First-principles data

Calculations on RbSc₂Cl₇ (space group Cmmm) (-3% biaxial strain in the (001) plane) with r2SCAN yield a maximum distance from Rb to its first-shell neighbors of 3.411 angstrom and a strain perpendicular to the (001) plane of 0.998 %.